First-principles data

| Formula | Space group | Case | experimental value | Functional | Remark | Result |
|---|---|---|---|---|---|---|
| SiC | P3m1 | +2% biaxial strain in the (11-20) plane, other dimensions held | SiC (6H, P63mc): hole mass 1 m_e (p-type, Hall measurements) | GFN1-xTB (tight binding) | - | hole mass (harmonic mean over directions) 0.934 m_e; energy relative to the unstrained cell 13.85 meV/atom; mean in-plane stress, positive in tension 9.418 GPa |
| CuGaSTe | Cc | - | - | EV93 | - | hole mass (harmonic mean over directions) 0.316 m_e |
| Zn5SeTe4 | Cm, monoclinic | +1% uniaxial strain along [001] | - | r2SCAN | - | hole mass (harmonic mean over directions) 0.246 m_e; energy relative to the unstrained cell 0.679 meV/atom; uniaxial stress, positive in tension 0.844 GPa |
| MgCdS2 | P-4m2, tetragonal | - | - | MS0 | - | hole mass (harmonic mean over directions) 0.641 m_e |
| BaScLiSSe2 | Cmcm, orthorhombic | - | - | PBEsol | - | hole mass (harmonic mean over directions) 0.419 m_e |
| CaPtO3 | P6322, hexagonal | - | - | PBEsol | doubtful | hole mass (harmonic mean over directions) 2.276 m_e |
| NaBaP | F-43m, cubic | - | - | PBEsol | doubtful | hole mass (harmonic mean over directions) 1.302 m_e |
| InGa4AlN6 | Pmm2, orthorhombic | - | - | r2SCAN+D3(BJ) | - | hole mass (harmonic mean over directions) 0.476 m_e |
| CdBe2S2Se | R3m, rhombohedral | - | - | PBEsol | - | hole mass (harmonic mean over directions) 0.431 m_e; shear modulus (Hill average) 34.78 GPa; Young's modulus (Hill average) 89.91 GPa; elastic constant C11 111.5 GPa; elastic constant C12 45.01 GPa |
| Al2Te2S3 | C2/m, monoclinic | - | - | rev-vdW-DF2 | doubtful | hole mass (harmonic mean over directions) 0.213 m_e |
| MgCd3Se2Te2 | Cmm2 | - | - | TASK | - | hole mass (harmonic mean over directions) 0.396 m_e; median energy of the optical transitions 6.316 eV |
| CO2 | P6222, hexagonal | - | - | HSE06 | doubtful | hole mass (harmonic mean over directions) 1.817 m_e |
| Rb2LiCrI6 | P-3m1, trigonal | - | - | PBEsol | - | hole mass (harmonic mean over directions) 0.844 m_e; elastic constant C11 24.36 GPa; elastic constant C12 8.18 GPa; elastic constant C13 2.09 GPa; elastic constant C33 18.71 GPa; elastic constant C44 -0.06 GPa |
| C2H2Cl4 | P21/c, monoclinic | - | - | PBEsol+D3(BJ) | doubtful | hole mass (harmonic mean over directions) 3.161 m_e |
| BaSnO3 | P4/mmm, tetragonal | on the lattice of BaTiO3 | - | MS2 | doubtful | hole mass (harmonic mean over directions) 0.939 m_e |
| RbZnSeH | R-3m, rhombohedral | - | - | r2SCAN | - | hole mass (harmonic mean over directions) 0.803 m_e |